Within a mean-field microkinetic model on r2SCAN+rVV10//rev-vdW-DF2 (worse than guessing on published processes), thermal-mode ALD of CoSi, step 1 Co(CH2CHCH2)(CO)3, step 2 SiCl4, step 3 H2, on the CoSi(100) growth surface with both Co and Si in the terminating layer (doses: 10 Pa for 2 s then 100 Pa for 10 s then 100 Pa for 10 s, with 5 s purges) (remark: this model missed its lab check; growth from the precursor alone may be false; the model has no sink for the precursor's carbon, so any that stays limits growth; the slab's lower magnetic state isn't used; no growth of CoSi, with solid C favoured; that may be false, as this functional puts deposition too far uphill; not yet steady) is found to have a net Co growth per cycle (100 °C) of 0.099 atoms/nm² and a net Si growth per cycle (100 °C) of 0.0093 atoms/nm². thermal ALD of CoSi2 on Si-terminated CoSi2(111) from CoCl2, then SiH4 (doses: 10 Pa for 2 s then 100 Pa for 10 s, with 5 s purges) was studied in a mean-field microkinetic model on rev-vdW-DF2 (worse than guessing on published processes) (remark: this model missed its lab check; growth from the precursor alone may be false; some by-products' volatility is assumed; saturation is unsure, as dense layers rebuild the surface; self-limited growth; the amount may depend on the film's assumed reach; growth may be false, as a reactant would probably just condense), where its net Co growth per cycle (200 °C) equals 20 atoms/nm² and its net Si growth per cycle (200 °C) equals 41 atoms/nm².